With hybrid DFT (HSE06), we obtain for Cd4Te3S (space group I-42m) a computed band gap of 1.5 eV.

Calculations on KSbO2 (space group C2/c) with hybrid DFT (HSE06) yield a computed band gap of 2.8 eV.

Calculations on Si4SeS7 (space group Cccm) with hybrid DFT (HSE06) yield a computed band gap of 3.2 eV.

With hybrid DFT (HSE06), we obtain for LaSc(BO<sub>3</sub>)<sub>2</sub> (space group R-3) a computed band gap of 6.7 eV.

With r²SCANh, we obtain for Cu<sub>8</sub>Cd<sub>15</sub>In<sub>8</sub>BPS<sub>31</sub> (space group P1) a computed band gap of 1.3 eV.

Calculations on CuHgBeGaTe<sub>4</sub> (space group I-4) with HSE06 with spin-orbit coupling yield a computed band gap of 0.9 eV.

Calculations on RbIrO<sub>3</sub> (space group P6<sub>3</sub>/mmc) with hybrid DFT (HSE06) yield a computed band gap of 1.4 eV.

With DFT (r2SCAN), we obtain for Rb<sub>4</sub>BaCaH<sub>8</sub> (space group Pmna) a computed band gap of 3.2 eV.